First-principles data

crystal & case & functional & remark & longitudinal surface stress along the 6.69 Å edge of the surface cell (negative if compressive) [N/m] & surface stress component perpendicular to the 6.69 Å axis (positive in tension) [N/m] & magnitude of the shear component of the surface stress along the 6.69 Å axis [N/m] \\
\hline
vacuum-separated HfO$_2$ ($\bar{1}$11) slab containing 5 cation layers and constructed from the monoclinic structure (space group P21/c) & with 4 × (O replaced by NH) on each face per 44 Å² cell & r2SCAN+rVV10 & not checked against measurements & 1.57 & 2.09 & 0.54 \\